Computed values

When Al$_2$Pt$_9$Co (No. 123) is calculated with r2SCAN, the sizes of spin moments (with spin-orbit coupling, Co) is 2.40 μB and the net spin moment (with spin-orbit coupling) is 3.46 μB per formula unit.